[HSE] SiO2 on Si(001), Si dangling bond (backed by three Si, a model of the Pb1 centre) with added OH near the interface, 0.7 Å into the Si from interface 2 (remark: one site in one model; shallow levels aren't counted; a lower structure may be missing): charge state of lowest formation energy over the whole Si band gap = 0.00 e
[HISS] Si4O5N2 layer on Si(001), Si dangling bond (backed by three Si, a centre of the Pb family) with added F near the interface, 0.9 Å into the Si from interface 1 (remark: one site in one model; shallow levels aren't counted; a lower structure may be missing): charge state of lowest formation energy over the whole Si band gap = 0.00 e